DFT results

Within PBE+D4+SOC, trigonal Se (P3221) is found to have an energy relative to the P3121 structure of 0.00 meV/atom.